GGA-PBEsol run on monoclinic YInGa2Al2As6 (space group #8) finished: formation energy = -0.37 eV per atom
SevenNet-l3i5+D3(BJ) (machine-learned potential) run on MgCd2HgSe4 (space group Cm) finished: formation energy = -0.61 eV per atom
GGA-PBEsol run on orthorhombic TaRuRhCo (space group #47) finished: formation energy = -0.34 eV per atom
rSCAN run on InGa2AlSb4 (space group Cm) (remark: doubtful: it includes the strain energy of another functional's geometry) finished: formation energy = -0.22 eV per atom